Simulation summary

## Mo₂S₅TeW (space group No. 156), neutral W(Te), 36-atom cell
r2SCAN+rVV10 results
mean outward NN displacement Δr around the defect: -0.053 angstrom
maximum change in position of a host atom: 0.110 angstrom